Calculated properties

bare Ir(111) substrate, ordered monolayer of the carboxylic acid C3H6O2 (R-COOH → RCOO* + ½ H2, R = ethyl), molecules packed at 5.24 per nm², 1 to a cell; r2SCAN+rVV10 on rev-vdW-DF2 geometries (remark: this kind of calculation missed its lab check; such changes were mostly too negative); change in work function on coating -2.27 eV
adsorbate-free Mo(110), band of the Mo-C stretch of CH3 bonded to Mo and Si (mixed with the skeletal bend at Si bonded to three C and three Mo; symmetric Mo-Si stretch of Si bonded to three C and three Mo; one mode per cell) at the reacting site before the step Cl* + SiMe3* → SiMe3Cl (earlier: SiMe3Cl dissociates at its bond to Cl), cell area 1.1 nm²; PBEsol (remark: not checked against measurements); infrared intensity (per cell, field normal to the surface) 3.6 km/mol
diffusion of the pair of substitutional As and a vacancy on Si sites along the (011) twin boundary in MnP-type NiSi; PBEsol (remark: not checked against measurements); migration barrier (along [100]) 1.38 eV; migration barrier (along [01-1]) 1.38 eV; migration barrier in the easiest direction minus the bulk's -0.20 eV; migration barrier in the easiest direction minus the bulk's, plus the segregation energy -0.47 eV
gas-phase ligand exchange Ti(N(CH3)2)4 + Al(CH3)2Cl → Ti(N(CH3)2)3Cl + Al(N(CH3)2)(CH3)2; PBE0-D3(BJ)//ωB97X-D3(BJ) (remark: not checked against measurements; the saddle lies below the separated products; a lower saddle may exist); activation enthalpy at 298 K (from separated reactants, singlet path) -75.5 kJ/mol
wurtzite AlN with Ti on 2.08% of the cation sites and C on 2.08% of the anion sites, stress-free, one quasi-random Al47TiCN47 cell, uniform polarization reversal through the layered hexagonal structure; PBEsol (remark: not checked against measurements); switching barrier 182.8 meV per formula unit; energy of the reversed state relative to the start, with the dopants left in place 7.3 meV per formula unit; spontaneous polarization (half the charge switched along c) 132.8 μC/cm²
atomic Cl adsorbed on Si-terminated PtSi(011) (axes b < a < c) precovered with 10.1 Si per nm², 1.58 nm² cell; r2SCAN+rVV10//rev-vdW-DF2 (remark: the same calculation in rev-vdW-DF2 missed its lab check on clean surfaces); adsorption energy (negative if bound) -3.76 eV; change in adsorption energy from the clean surface (positive if weaker) 0.25 eV
diffusion of the pair of substitutional Cl and a vacancy on Si sites along the Σ3 (112)[1-10] symmetric tilt grain boundary in fluorite CoSi2; r2SCAN (remark: not checked against measurements); segregation energy from the same defect in bulk CoSi2 (negative if bound) -1.60 eV
bixbyite In2O3 in Ia-3, Sn on In's site next to Zn on In's site, in its lowest form at each charge; HSE06 (remark: not checked against measurements); relaxation volume (charge 0) -5.9 Å³; slope of the formation energy with tensile biaxial strain in the (001) plane (charge 0, minimum over orientations) 62 meV/%; slope of the formation energy with tensile biaxial strain in the (001) plane (charge 0, maximum over orientations) 67 meV/%; slope of the formation energy with tensile strain under uniaxial stress along [110] (charge 0, minimum over orientations) 6 meV/%; slope of the formation energy with tensile strain under uniaxial stress along [110] (charge 0, maximum over orientations) 39 meV/%
Si-H bond oxidation by ClO⁻ in water (Si cluster model Si(SiH3)2F-H), stepwise oxidative pathway, 1 M etchant, 3 added explicit waters; LC-ωPBE-D3(BJ)/SMD//B3LYP-D4 (remark: this method missed its lab check; only the oxidant's O transfer was searched, and its Cl transfer may be much faster); Gibbs energy barrier at 25 °C (largest rise from the reactants or any minimum reached first) 77.2 kJ/mol; log10 of the Eyring rate per bond in s⁻¹ (25 °C, 1 mol/L of etchant) -0.7
single-layer GaInSSe2 with the α-In2Se3 structure, layer sequence Se–Ga–S–In–Se from the bottom, AbBaC-stacked polar form on its own relaxed lattice, the reference polar form having its fourfold metal below; r2SCAN (remark: not checked against measurements); energy relative to the polar form 9.02 meV per 5-atom cell
WOF3 adsorbed on (112)-oriented, Si-terminated tetragonal WSi2 after prior adsorption of 12.9 O atoms/nm², surface cell area 1.24 nm²; rev-vdW-DF2 (remark: the surface itself rearranges; the layer rearranges into a higher form than its reference, and a lower one may exist; may include a further rebuilding of the surface); net Bader charge on the adsorbate -2.53 e; work function change on adsorption 0.31 eV; highest harmonic wavenumber of the adsorbate 724 cm-1
gas-phase dissociative electron attachment e⁻ + Hf(OMe)4(py) → Hf(OMe)4⁻ + pyridine, py: pyridine; PBE0-D3(BJ)//ωB97X-D3(BJ) (remark: not checked against measurements); thermochemical threshold energy at 0 K 1.32 eV
tantalum(III) nitride in P-6m2, hexagonal, Sb impurity, element-rich limits at μi = μi(pure element) or where a vacancy formation energy reaches zero, other compounds neglected; RPBE on r2SCAN geometries (remark: not checked against measurements); equilibrium activation energy of diffusion as an interstitial, from its most stable site (Ta-rich) 12.83 eV; equilibrium activation energy of diffusion as an interstitial, from its most stable site (N-rich) 14.72 eV
C substituting for O, with H added, near the a-Al2O3/a-InGaZn4O7 interface, 1.9 Å from interface 1 on the amorphous InGaZn4O7 side; r2SCAN (remark: one site in one model; includes a wider rearrangement of the stack; an unsure charge correction; the passivant doesn't stay bonded at the defect; not checked against measurements); passivation reaction energy (negative if exothermic) exchanging atoms with H2 molecules (Fermi level at mid-gap of amorphous InGaZn4O7) -0.67 eV
beta-trisilicon tetranitride, point defect Sr_{Si}, charge state -2, off-site Sr (interstitial–vacancy-like), free-carrier scattering neglected, directionally averaged; r2SCAN + T-matrix and Boltzmann transport (remark: this method missed its lab check on dopants that give free carriers; the defect's scattering is probably a little low; this method makes the pure crystal's conductivity far too high; a defect's relative effect may be much too large); threshold defect concentration (lowering the lattice thermal conductivity at 300 K by 10%) 2.2e+18 cm⁻³; threshold defect concentration (lowering the lattice thermal conductivity at 300 K by 50%) 3.2e+19 cm⁻³
europium-doped tetragonal Hf0.5Zr0.5O2 (space group P42/nmc) with Eu on 6.25% of its cation sites and compensating vacancies on 1.56% of its O sites, relaxed lattice parameters and positions (zero stress), one Hf15Zr15Eu2O63 SQS, no configurational averaging; PBEsol (remark: the same calculation in r2SCAN+rVV10 missed its lab check); energy relative to the polar Pca21 phase 17.0 meV per formula unit
dissociation of adsorbed cyclo[CH(SiCl2)CHCHCHCH] into adsorbed cyclo[CH(SiCl)CHCHCHCH] and adsorbed Cl on the Mo/Si-terminated tetragonal MoSi2(110) slab; RPBE//rev-vdW-DF2 (remark: not checked against measurements); reaction energy (each species adsorbed separately) -0.09 eV
α-cristobalite SiO2(101) slab bearing 4.9 single silanols (≡Si-OH) per square nanometer of surface, band of the C-H stretch of CH bonded to two C and Hf (8 modes per cell) at the reacting site after the step O-H* + Hf(MeCp)2Me(OMe) → O-Hf(MeCp)2Me* + MeOH, cell area 1.6 nm²; rev-vdW-DF2 (remark: not checked against measurements; the product may have lower forms); infrared intensity (per cell, field normal to the surface) 6.6 km/mol
rock-salt magnesium monoxide, Ga_{Mg}–B_{Mg} center, charge +1, spin 1/2, about Cs symmetry, nucleus: O with 1 Ga at 1.96 Å and 4 Mg at 1.99 to 2.12 Å, 2.76 Å from the atom with the most spin, mean of 2 alike; HSE06 (remark: this charge is never the stable one); principal ¹⁷O hyperfine value (smallest in size) -41.9 MHz; principal ¹⁷O hyperfine value (middle in size) -41.9 MHz; principal ¹⁷O hyperfine value (largest in size) -55.6 MHz; core-polarization part of the isotropic ¹⁷O hyperfine coupling 2.75 MHz
gas-phase oxidative addition of CH3OH to MoBr4 to form MoH(CH3O)Br4; ωB97X-D3(BJ); reaction entropy at 298 K and 1 bar -155.0 J/(mol K); zero-point contribution to the reaction enthalpy -2.3 kJ/mol
bare Pt(111), Hf atom (bonded to 4 N, and to 2 Pt of the surface) of intact adsorbed Hf(NMe2)4, coverage 0.94 per nm²; RPBE ΔSCF on r2SCAN+rVV10 geometries (remark: not checked against measurements; less sure for a transition metal in a compound); core-level Hf 4f7/2 binding-energy shift (relative to Hf bonded to 4 N in gaseous Hf(NMe2)4, after adding the adsorbate-free surface's work function) 0.60 eV
Al2O3 (amorphous, 7.2 surface OH per nm²), C atom (in a molecule with no bond to the surface; bonded to 3 C and Ru; one of 2 alike) of intact adsorbed tricarbonyl(2,3-dimethylbutadiene)ruthenium, adsorption density 0.90 nm⁻²; r2SCAN ΔSCF on r2SCAN+rVV10 geometries (remark: not checked against measurements; one small patch, and a learned potential made the glass; the surface is metastable, as it has a lower form); core-level C 1s binding-energy shift (relative to C bonded to 3 C and Ru in gaseous Ru(dmbd)(CO)3) -0.47 eV; initial-state part of the C 1s shift (relative to C bonded to 3 C and Ru in gaseous Ru(dmbd)(CO)3) 0.28 eV; final-state (screening) part of the C 1s shift (relative to C bonded to 3 C and Ru in gaseous Ru(dmbd)(CO)3) -0.75 eV
CoCp2 adsorbed on bare Al(111), coverage 0.91 per nm², intact; r2SCAN+rVV10; work function change on adsorption -1.14 eV; magnitude of the adsorbate's Hirshfeld spin moment 0.71 μB
hydroxylated monoclinic HfO2(-111), with 2.3 terminal OH and 2.3 bridging OH per nm², O atom (in H3OSi; bonded to H and Si, and to Hf of the surface) of the adsorbed product of the step O-SiH2(NHtBu)* + H2O → O-SiH2(OH)* + tBuNH2 (earlier: SiH2(NHtBu)2 binds at O-H and loses NHtBu as tBuNH2), coverage 0.76 per nm²; PBEsol ΔSCF on r2SCAN+rVV10 geometries (remark: not checked against measurements; the product may have lower forms); core-level O 1s binding-energy shift (relative to O bonded to 2 H in gaseous H2O) -2.00 eV
gaseous In(OiPr)3, name: triisopropoxoindium; binary-encounter-Bethe (BEB) theory on G0W0 levels//ωB97X-D3(BJ) (remark: not checked against measurements); electron-impact ionization rate coefficient (Maxwellian electrons, kT = 2 eV) 6.8e-16 m³/s; electron-impact ionization rate coefficient (Maxwellian electrons, kT = 3 eV) 6e-15 m³/s; electron-impact ionization rate coefficient (Maxwellian electrons, kT = 5 eV) 4.2e-14 m³/s; electron-impact ionization rate coefficient (Maxwellian electrons, kT = 10 eV) 2.3e-13 m³/s
wurtzite zinc monoxide, point defect Fe_{i}, most stable configuration on the diffusion path; r2SCAN (remark: a rival form or path lies close; the supercell may bias an open shell's anisotropy; not checked against measurements); lowest principal value of the elastic dipole (positive if it expands the crystal) (charge +2, Fermi level at the valence band top) 13.5 eV; middle principal value of the elastic dipole (positive if it expands the crystal) (charge +2, Fermi level at the valence band top) 16.4 eV; highest principal value of the elastic dipole (positive if it expands the crystal) (charge +2, Fermi level at the valence band top) 16.9 eV
amorphous gallium zinc oxide with an atomic Ga:Zn ratio of 2:1, Ga atom (bonded to 4 O; 3.49 Å from the defect) at an O vacancy (charge +2; the missing O was bonded to 2 Ga and 1 Zn; nearest metals Ga at 1.9 Å, Ga at 2.2 Å, Zn at 2.5 Å, Ga at 3.4 Å and Ga at 3.5 Å); r2SCAN (remark: not checked against measurements; a learned potential made the glass; without the cell's charged background, about 0.2 eV higher per unit of positive charge; with the core hole its sign may differ); initial-state Ga 1s binding-energy shift (relative to its element's mean in the defect-free film) -0.18 eV; initial-state Ga 1s binding-energy shift (relative to the same atom without the defect) 0.18 eV
elementary step MoOCl4(ads) + H(ads) → MoOCl3(ads) + HCl(ads) on Si-terminated Mo3Si(110) at a precoverage of 14.8 H nm⁻², surface cell area 1.35 nm²; rev-vdW-DF2 (remark: this method missed its lab check on clean surfaces' barriers; the barrier may be too high, as the path starts above the reactants' lowest state; the layer rearranges into a higher form than its reference, and a lower one may exist; the clean surface's value is doubtful; the barrier may be too low, as DFT didn't follow the whole path); energy of the transition state less that on the clean surface, both relative to the gas 1.33 eV
AlN(0001) with 0.75 ML OH and 0.25 ML H2O together capping every top Al atom, Hf atom (in C8H26HfN4; bonded to 4 N, and to O of the surface) of reacted Hf(NMe2)4 (turned into C8H26HfN4 (with H2 from the slab, on O)), adsorption density 1.00 nm⁻²; HSE06 ΔSCF on r2SCAN+rVV10 geometries (remark: its lab check passed, but had no case like this; the slab has an unscreened polarization field; the surface is metastable, as it has a lower form; the slab's own field lowers the top's lines by roughly 0.55 eV against the substrate's; its calibration, in a metal, may not carry over; other products may be lower; less sure for a transition metal in a compound); core-level Hf 4f7/2 binding energy (from the vacuum level of the adsorbate-free surface, calibrated to one measured line) 22.08 eV
a parallel bilayer of MgBr2 on HfSe2 with its upper layer shifted 5/6 of the cell's long diagonal from AbC CaB stacking, sites lettered from the bottom, anions in capitals, strained to a common lattice, AbC AbC is at 1/3; r2SCAN+rVV10 (remark: not checked against measurements); energy relative to AbC AbC stacking 40.21 meV per unit cell; interlayer spacing between the facing atomic planes 3.608 Å; electrostatic potential step (vacuum above minus below) 85.4 mV
post-reaction complex for the gas-phase silyl transfer SnCl2 + SiHCl3 → Sn(SiCl3)Cl + HCl, singlet spin state; ωB97X-D3(BJ); H-Cl distance (bond that the reaction forms) 1.30 Å; H-Cl Mayer bond order (bond that the reaction forms) 0.90
monoclinic gallia, point defect Na_{Ga}, neutral defects on octahedrally coordinated Ga sites at 1×10²⁰ cm⁻³, orientation-averaged; r2SCAN + T-matrix and Boltzmann transport (remark: this method missed its lab check; rough, as an atom is too loosely held to be harmonic); lattice thermal conductivity at 200 K 14.0 W/(m K); lattice thermal conductivity at 400 K 8.62 W/(m K); lattice thermal conductivity at 600 K 6.33 W/(m K)